DFT results

TASK predicts that a Si dangling bond (backed by three N) with P in place of the Si near the interface of SiO2 on Si3N4 (model 2) (2.3 Å into the a-Si$_3$N$_4$ from interface 1) (remark: one site in one model; a metastable level in HSE06; the defect moves or rebonds away from this site; its depth differs with its charge; the same calculation in HSE06 missed its lab check) has a -1/-2 trap level above the valence band edge of amorphous Si$_3$N$_4$ of 2.39 eV.